DFT results

m-HfO2, N–Li defect pair (N(O)–Li(i)) by r²SCAN (remark: N_O–Li_i(+6) may not be converged; N_O–Li_i(+5) may not be converged) => E(6+/5+) - E_VBM -0.11 eV